DFT results

Calculations on Al1 N4 Sc1 Y2 (Cmmm) with PBEsol yield a CBM effective mass of 0.18 m₀.